Calculated properties

* ordered HgS<sub>0.5</sub>Te<sub>0.5</sub> (No. 115), Cl replacing Te, 1 out of 8: DFT-HSE06 (remark: doubtful: it includes the strain energy of another functional's geometry) substitution energy -0.13 eV
* delafossite AgAlO<sub>2</sub> (No. 166), Hg replacing Ag, 1 out of 7: DFT-r2SCAN substitution energy 1.12 eV
* Co<sub>2</sub>PtCu<sub>4</sub>Al<sub>3</sub> (No. 156), Zn replacing Cu (site 4 of 4), 1 out of 12: MACE-MPA-0 (machine-learned potential) substitution energy -0.26 eV
* Nb<sub>5</sub>Ru (No. 12), Mo replacing Nb (site 1 of 3), 1 out of 20: PET-OMat-S (machine-learned potential) substitution energy 0.36 eV
* beta-HfMo<sub>2</sub>O<sub>8</sub>, Zr replacing Hf, 1 out of 4: r2SCAN+rVV10 (remark: doubtful: it includes the strain energy of another functional's geometry) substitution energy 0.14 eV
* HgZn5Se3Te3 (P3m1), P substituting for Se (site 2 of 3), 1 in 12: r2SCAN+rVV10+SOC (remark: doubtful: it includes the strain energy of another functional's geometry) substitution energy 1.78 eV
* Nb<sub>2</sub>Fe (No. 140), Mn replacing Fe, 1 out of 8: DFT (LDA) (remark: doubtful: it includes the strain energy of another functional's geometry) substitution energy 0.52 eV
* ordered Hg<sub>0.5</sub>Zn<sub>0.5</sub>Se (No. 122), In replacing Hg, 1 out of 10: DFT-r2SCAN substitution energy -0.25 eV